BaPd2In2 intermetallic [I4/mmm, no. 139] | r2SCAN meta-GGA | plasma frequency ω_p: 4.27 eV | r.m.s. Fermi speed: 6.02 ×10⁵ m/s | λ × ρ_0: 16.8 ×10⁻¹⁶ Ω m² | lowest Drude plasma frequency: 1.88 eV | largest principal plasma frequency: 5.06 eV | product of bulk resistivity and mean free path (ρ_0λ) along the optimal axis: 12.1 ×10⁻¹⁶ Ω m²
Sc2RhAl intermetallic [Fm-3m, no. 225] | r2SCAN meta-GGA | plasma frequency ω_p: 4.30 eV | r.m.s. Fermi speed: 5.07 ×10⁵ m/s | λ × ρ_0: 14.1 ×10⁻¹⁶ Ω m²